DFT results

Compound; Symmetry; Case; Theory; Remark; Result
Pt8Al21 (100) surface; I41/a; Al termination above Al and Al; r2SCAN; -; work function 4.17 eV
Er2Rh3Si (10-11) surface; R-3m; half a layer of Rh termination above Er; r2SCAN; -; outer atoms move out from slab middle (Rh) -0.16 Å
alpha-Bi2O3; P21/c; O vacancy, site 4e at 0.28 0.2 0.21; HSE06; further charges may be stable; "transition level above valence band (+2/0) 2.17 eV; transition level below conduction band (+2/0) 1.20 eV; transition level above valence band (0/-2) 2.74 eV; transition level below conduction band (0/-2) 0.63 eV"
Zn4B6O13; I-43m; O interstitial (O_i); r2SCAN with HSE06 band edges; -; "transition level above valence band (+1/0) 1.10 eV; transition level below conduction band (+1/0) 4.38 eV; transition level above valence band (0/-1) 3.16 eV; transition level below conduction band (0/-1) 2.32 eV; transition level above valence band (-1/-2) 4.19 eV; transition level below conduction band (-1/-2) 1.29 eV"
CrB-type HfAl; Cmcm; (021) surface, ending in Al over Hf; r2SCAN; -; surface energy 1.98 J/m²
NiTe2 (nickel ditelluride); Pa-3; -; r2SCAN; -; sizes of spin moments (with spin-orbit coupling, Ni) 0.82 μB
orthorhombic lanthanum indate; -; substitutional Mg impurity at the La site (MgLa), growth conditions giving the lowest defect formation energy; r2SCAN with HSE06 band edges; -; "formation energy with Fermi level at valence band top (charge +1) 2.16 eV; formation energy with Fermi level at valence band top (charge 0) 2.63 eV; formation energy with Fermi level at valence band top (charge -1) 3.40 eV"
MnV3(PO4)4 (001) surface; Pm; O termination above P and O; r2SCAN; -; "mean surface energy 1.14 J/m²; mean tensile surface stress averaged over directions 1.3 N/m"
LaNbO4 (lanthanum niobate); I41/a; La on the Nb site (LaNb); HSE06; -; "transition level above valence band (0/-2) 1.43 eV; transition level below conduction band (0/-2) 4.34 eV"
alpha-quartz silica; -; substitutional Hf impurity at the Si site complexed with an O interstitial (Hf_Si–O_i); r2SCAN; -; "binding energy (positive if they attract) (Hf_Si(0) + O_i(0) → Hf_Si–O_i(0)) 0.38 eV; binding energy (positive if they attract) (Hf_Si(0) + O_i(-1) → Hf_Si–O_i(-1)) 0.94 eV; binding energy (positive if they attract) (Hf_Si(0) + O_i(-2) → Hf_Si–O_i(-2)) 1.15 eV"
Ge7Si25 (001) surface; P1; GeSi3 termination above GeSi3 and 4 Si, from the bulk band edges; r2SCAN; -; electron affinity 4.46 eV
Pd5SbAs; P4/mmm; (100) surface, ending in half a plane of Pd2Sb over Pd3As; r2SCAN; -; work function 4.46 eV